4H-SiC (P63mc), Tc on Si's site, 4H polytype, charge +1, spin 1, on the quasi-cubic site of Si, about C3v symmetry, nucleus: Tc with 4 C at 1.97 to 1.99 Å, part of the defect and with the most spin by DD-PBE0 on HSE06 geometries (remark: transition-metal guests' couplings missed their lab check; the orbital term is left out, and may be large) => a_iso for technetium-99 -210 MHz, technetium-99 anisotropic hyperfine coupling b (A∥ = a + 2b) 9.29 MHz